Computed values

At the r²SCAN with HSE06 band edges level, Li_i in 4H-SiC (in the growth that favours it most, with chemical potentials relative to the elements of -0.17 eV for Li) (remark: a lower state may be missing; not checked against measurements) shows a formation energy (charge +1, Fermi level at VBM) of -0.19 eV and a defect formation energy at mid-gap of 1.38 eV.
At the r²SCAN with HSE06 band edges level, Fe_Al in wurtzite AlN [P63mc] (in the growth that favours it most, with chemical potentials relative to the elements of 0 eV for Fe and -2.23 eV for Al) (remark: not checked against measurements) shows a formation energy (charge +2, Fermi level at VBM) of 0.06 eV, a formation energy (charge +1, Fermi level at VBM) of 0.39 eV, a formation energy (charge 0, Fermi level at VBM) of 1.35 eV, a formation energy (charge -1, Fermi level at VBM) of 5.08 eV, a formation energy (charge -2, Fermi level at VBM) of 10.68 eV and a defect formation energy at mid-gap of 1.35 eV.